Simulation summary

r²SCAN+rVV10 run on AlBN₂, (112̄0)-cut slab, thickness: approx. 9 Å, indexing: ordered cell, substitution: Sb for outermost Al finished: E_vac − E_VBM = 5.18 eV
r²SCAN+D4 run on rhombohedral AlLaO₃(112̄0) surface, thickness t = 5.4 Å finished: electron affinity (EA) = 1.77 eV
HSE06@PBE run on YAlO3 in R-3c, (11-20) surface, 10.5 Å film finished: E_vac − E_VBM = 7.83 eV
GGA-PBEsol run on vacancy-ordered double perovskite Br₆Cs₂Pt(110) surface in Fm3̄m, no. 225, thickness t = 7.5 Å finished: surface energy σ = 0.10 J/m²
r²SCAN+D3(BJ)-ATM run on monoclinic B₂MgS₆Sr₂ in C2/m, no. 12, substitutional N on the S site (N_S) (3-fold site), on 1 of 18 sublattice sites (remark: doubtful: it includes the strain energy of another functional's geometry) finished: substitutional energy = 1.67 eV
PBE+D3(BJ) run on HfPtS4 in P2/m finished: electron band mass = 0.45 m_0
GGA-PBE run on orthorhombic ruthenium iridium oxide RuIr₃O₈ in Cmmm, no. 65, substitutional Ta on the Ir site (Ta_Ir) (site 1 of 2), on 1 of 6 sublattice sites finished: mean density of states in a window of roughly ±0.4 eV centred on E_F = 0.459 states/eV per atom
rev-vdW-DF2 run on monoclinic nickel vanadium oxide NiV₂O₆ in C2/m, no. 12, ultrathin sheet, 2 layers thick finished: net magnetic moment μ = 0.22 μB/atom
r²SCAN run on vacancy-ordered double perovskite Cl₆Rb₂Te (remark: doubtful: it includes the strain energy of another functional's geometry) finished: enthalpy of formation = -1.47 eV/atom; vs measured: formation enthalpy -1237 kJ/mol (single crystal, 298 K)
r²SCAN run on orthorhombic ordered In₀.₅Ga₀.₂₅Al₀.₂₅P₀.₇₅Sb₀.₂₅ in Pmm2, no. 25 finished: ΔE_mix vs. Pmm2 Ga₃AlP₃Sb and Pmm2 In₃AlP₃Sb = 7.165 meV atom⁻¹
LDA run on CuAlSSe in Cm, under -2.25% of biaxial strain in the (11-20) plane (on the ordered crystal's own axes) finished: calculated energy separation between the highest filled and lowest empty states = 0.045 eV
GGA-PBE run on monoclinic CN₃Nb₂V₂ in Cm, no. 8 finished: cell volume per atom = 10.1 Å3/atom
GGA-PBEsol run on wurtzite MgS(101̄0) surface in P6₃mc, no. 186, thickness t = 3.5 Å finished: surface energy σ = 0.48 J/m²
r²SCAN+D3(BJ)-ATM run on trigonal zirconium tantalum niobium nitride ZrTaNb₂N₄(112̄0) surface in P3m1, no. 156, thickness t = 7.5 Å finished: mean density of states in a window of roughly ±0.2 eV centred on E_F = 0.549 states/eV per atom
r²SCAN+rVV10 run on orthorhombic ordered NiSi₀.₅Ge₀.₅(010) surface in Pmc2₁, no. 26, thickness t = 11.3 Å finished: mean density of states in a window of roughly ±0.2 eV centred on E_F = 0.460 states/eV per atom
LDA run on orthorhombic Cd₂SeTe₂Zn(010) surface in Imm2, no. 44, thickness t = 8.8 Å finished: calculated band gap = 1.02 eV